Calculated properties

Task: estimate the G0W0@ωB97X-D3(BJ)//ωB97X-D3(BJ) result for gaseous Rh(OMe)3 (name: trimethoxorhodium) (remark: not checked against measurements).
Answer: binding energy of occupied level 13 (counted from the highest, with levels of like energy grouped) 30.4 eV

Q: What does PBEsol ΔSCF on r2SCAN+rVV10 geometries give for an F atom (bonded to C, and to Mg of the surface; F-C 1.52 Å, F-surface Mg 2.08 Å) of intact adsorbed hexafluorobutadiene on bare MgO(100) (coverage 0.71 per nm²) (remark: not checked against measurements; at best metastable, as a reacted form is lower)?
A: The core-level F 1s binding-energy shift (relative to F bonded to C in gaseous C4F6, 1.35 Å from its heavy neighbour) is -3.48 eV.

Task: estimate the r2SCAN-D4/SMD//B3LYP-D4 result for Ti-O bond scission by aqueous HF2⁻ in TiF3-OSi(OH)3 (a model cluster for Ti silicate) (pathway with the entering group first bound to the metal, at 1 M etchant with 3 more explicit waters) (remark: this method missed its lab check; includes the metal's uptake of water; the metal may hold too few waters; forms with a further bridge, which can be much lower, were left out).
Answer: Gibbs energy of the reactant complex relative to the separated reactants (25 °C) -64.1 kJ/mol, Gibbs energy of the first transition state relative to the separated reactants (Ti-F forms and H transfer, 25 °C) -33.7 kJ/mol, Gibbs energy of the first intermediate relative to the separated reactants (with the bond whole and a new group other than water on the metal, 25 °C) -83.2 kJ/mol, Gibbs energy of the second transition state relative to the separated reactants (Ti-F forms, 25 °C) -56.5 kJ/mol, Gibbs energy of the second intermediate relative to the separated reactants (with the bond whole and a new group other than water on the metal, 25 °C) -80.5 kJ/mol and Gibbs energy of the third intermediate relative to the separated reactants (with the bond whole and a new group other than water on the metal, 25 °C) -97.3 kJ/mol

Task: estimate the HSE06 on r2SCAN geometries result for α-Ga2O3 (R-3c) with F/(F+O) = 4.17% (2.6×10²¹ cm⁻³) (periodically repeated neutral dopants, lattice constants fixed at the undoped r2SCAN values, no SOC) (remark: not checked against measurements).
Answer: dopant scattering potential for electrons (rms matrix element times cell volume, between states 0.86 Å⁻¹ apart and 1.91 eV from the band edge) 19 eV Å³

Q: What does rev-vdW-DF2//r2SCAN+rVV10 give for the ligand transfer F* + TiCl4 → Cl* + TiFCl3, which hands Cl to the added Zr atom (originally bonded to 6 F; already with 2 Cl in place of as many F) on β-ZrF4(100) + 1 ZrF4 unit (1.54 nm² supercell) (remark: r2SCAN+rVV10 missed its lab check on barriers; no saddle was found; other bonds change too)?
A: The activation barrier (from the adsorbed state) is 0.68 eV and the overall barrier (largest rise from any state to a later one, desorption included) is 0.68 eV.

Q: What does DFT-HSE06 give for the Y_Hf–Mg_Hf pair in monoclinic HfO2 [P2_1/c] (charge 0, spin 1/2, about C1 symmetry, nucleus: O with 1 O at 1.32 Å, 1 Hf at 2.29 Å and 1 Mg at 2.30 Å, with the most spin) (remark: the sign means little, as η is near 1)?
A: The quadrupole coupling eQVzz/h of ¹⁷O is 15.1 MHz and the field-gradient asymmetry η is 0.98.

Q: What does DFT-HSE06 give for the N-decorated V_O near the interface between the (100) face of orthorhombic HfO2 and amorphous SiO2 (0.7 Å from interface 1, on the orthorhombic HfO2 side) (remark: one site in one model; the defect moves or rebonds away from this site; includes a wider rearrangement of the stack; this method missed its lab check)?
A: The transition level above valence band of orthorhombic HfO2 (+3/+2) is 2.27 eV.

Q: What does RPBE//rev-vdW-DF2 give for the reaction Al(CH3CH(CH2)CH3)(iPr-amd)* → Al(CH3CH(CH2)CH3)* + iPr-amd* on Al/Cu-terminated θ-CuAl2(101) (iPr-amd: N,N'-diisopropylacetamidinate) (remark: this method puts whole depositions too far uphill)?
A: The reaction energy (each species adsorbed separately) is 0.20 eV.